orthorhombic CoO2H (Cmc2_1, No. 36); r2SCAN+U+rVV10; ρ 4.88 g/cc; vs measured: CoO2H (NaHF2 type, R-3m): density 4.92 g/cm³ (X-ray density, X-ray powder diffraction)
cubic Al4ScCu3O12 (Im-3, No. 204); DFT-r2SCAN; ρ 5.06 g/cc; energy relative to competing phases 31 meV per atom; E_coh per atom 5.55 eV per atom
orthorhombic Cu4YBa2O8 (Cmmm, No. 65); DFT-r2SCAN; largest atom-resolved magnetic moment 0.48 μ_B; volume magnetization μ_0M 0.00 T; absolute DOS spin polarization at E_F 0.0 %
monoclinic LiK2BO3 (C2, No. 5); DFT-PBE; ρ 2.42 g/cc; energy relative to competing phases -10 meV per atom; E_coh per atom 4.76 eV per atom; vs measured: density 2.5 g/cm³ (single crystal, calculated from the measured cell, X-ray diffraction)